Calculated properties

Ge2MnSe4 (R-3m) was studied in LDA, where its density of states within about 0.2 eV of the Fermi energy equals 0.535 states/eV per atom, its degree of spin polarisation around EF equals -4.27 % and its max. atomic spin moment ms equals 2.977 Bohr magnetons.

Within r2SCAN+SOC, VBaN3 (Cmcm) is found to have a density of states within about 0.2 eV of the Fermi energy of 0.149 states/eV per atom.

Lu2SiS (R-3m) was studied in LDA, where its density of states within about 0.2 eV of the Fermi energy equals 0.289 states/eV per atom and its average Fermi velocity equals 4.613 10⁵ m/s.

Within r2SCAN, MnCoNiTl (F-43m) is found to have a density of states within about 0.2 eV of the Fermi energy of 0.379 states/eV per atom, an average Fermi velocity of 6.257 10⁵ m/s, a degree of spin polarisation around EF of 0.98 % and a max. atomic spin moment ms of 3.812 Bohr magnetons.

Sr2Au (Fm-3m) was studied in LDA, where its density of states within about 0.2 eV of the Fermi energy equals 0.989 states/eV per atom and its average Fermi velocity equals 3.842 10⁵ m/s.

Within AM05, Ni5Ta (Cmmm) (-0.75% biaxial strain in the (001) plane) is found to have a density of states within about 0.2 eV of the Fermi energy of 0.791 states/eV per atom.

Within HSE06, InCuAuZr (F-43m) (on the lattice of ZrIrCuIn) is found to have a density of states within about 0.2 eV of the Fermi energy of 0.299 states/eV per atom and an average Fermi velocity of 7.711 10⁵ m/s.

CoCuAl4 (R-3m) was studied in PBEsol, where its density of states within about 0.2 eV of the Fermi energy equals 0.475 states/eV per atom, its G_VRH equals 50.60 GPa, its E_Hill equals 131.8 GPa, its elastic tensor component C11 equals 179.8 GPa, its elastic tensor component C12 equals 75.03 GPa and its elastic tensor component C13 equals 78.35 GPa.